DFT results

crystal & symmetry & system & method & remark & result \\
\hline
Ir$_{3}$B$_{2}$(0 1 0) slab & #43 & 12.0 Å thin film & MACE-MPA-0 (machine-learned potential) & - & surface energy 2.5 J/m² \\
Ca$_{4}$AgCuN$_{2}$(0 1 0) slab & #38 & 3.5 Å thin film & DFT (r2SCAN) & - & electron affinity 2.1 eV \\
V$_{2}$MoO$_{6}$(1 0 0) slab & #136 & 9.3 Å thin film & v2-sregTM & doubtful & density of states within about 0.2 eV of the Fermi level 0.362 states/eV per atom; spin polarisation near the Fermi level 68.31 %; largest spin moment on one atom 1.099 μB \\
TiNb$_{3}$CN$_{3}$(11$\bar{2}$0) slab & #160 & 6.2 Å thin film & DFT (r2SCAN) & - & density of states within about 0.2 eV of the Fermi level 0.432 states/eV per atom \\